Computed values

Within SevenNet-l3i5 (machine-learned potential), W₄CrN₅ in I4/m (at 3 GPa) is found to have a mean atomic volume of 9.9 Å3/atom.
Within PBE, Sc₂AlBN₄ in Cm (remark: doubtful) is found to have an electron effective mass of 1.01 m0.